Formula, Symmetry, Functional, Result
C₂₂H₃₆CoN₆O₁₂, P1̄, r2SCAN+rVV10, net magnetization 0.054 T
C₄H₄N₂NiO₁₀V₄, Cmcm, r2SCAN+rVV10, absolute value of the nuclear quadrupole coupling constant of vanadium 7.75 MHz; highest-frequency V NQR line 1.64 MHz
YSc3Pt4, P4/mmm, r2SCAN, plasma frequency 6.65 eV; root-mean-square Fermi velocity 7.61 ×10⁵ m/s; resistivity–mean free path product (ρλ) 8.72 ×10⁻¹⁶ Ω m²; minimum plasma energy ħω_p 6.63 eV; maximum Drude plasma frequency 6.65 eV; ρλ product along the best axis 8.66 ×10⁻¹⁶ Ω m²
ZrGeTe₃Se, Cmc2₁, r2SCAN+rVV10, valence-band density-of-states effective mass 0.82 m₀; effective density of states for holes at T = 300 K 1.9e+19 cm^-3; energy separation between the two highest valence bands 0.09 eV